DFT results

| Compound | Symmetry | System | Method | Remark | Result |
|---|---|---|---|---|---|
| ordered In₀.₂₅Ga₀.₅Al₀.₂₅Sb | Pmm2 | - | DFT-PBEsol | - | V/N 30.2 Å³/atom |
| ordered Ge₀.₅Si₀.₅SbCl | Pmm2 | - | PBE+D3(BJ) | doubtful | mean density of states in a window of roughly ±0.2 eV centred on E_F 0.403 states/eV per atom |
| YAlO3 | R32 | - | DFT-PBEsol | - | conduction-band effective mass 0.46 mₑ |
| AlInO₃ | P6₃/mmc | +1% isotropic strain within the (10-10) plane | DFT-PBE | - | V/N 11.4 Å³/atom |
| SrFePbBi | I4/mmm | - | DFT-PBEsol | not the ground state | calculated density 8.566 g/cc; mean nearest-neighbour distance 2.967 Å; lattice constant a 4.432 Å; lattice parameter c 22.09 Å; average of the 4 shortest interatomic distances from the Fe site 2.695 Å |
| Bi₂Pt | P-3m1 | initially C2/m | DFT-r2SCAN | - | mean density of states in a window of roughly ±0.2 eV centred on E_F 0.586 states/eV per atom |
| Li₂F | P-3m1 | constrained to the Ag₂F lattice | PBE+SOC | without LO-TO splitting | highest-frequency Γ mode without LO–TO splitting 417 1/cm |
| Ge4SnS3Te2 | I4mm | - | DFT (LDA) | - | calculated band gap 0.00 eV |
| SnCs₄PBr₃ | P-6m2 | - | DFT-PBE | - | formation energy from the elements -1.17 eV per atom |
| CdZnO2 | P-4m2 | -1.5% uniaxial strain along [100] | DFT (LDA) | - | E_strain 0.700 meV per atom; stress along the uniaxial loading direction (positive for tension) -1.240 GPa |
| Ni3Sn2Bi2 | Cm | - | DFT-r2SCAN | - | V/N 19.3 Å³/atom |
| SnTiAs₂Te₂ | Imm2 | - | DFT-PBE | - | V/N 24.0 Å³/atom |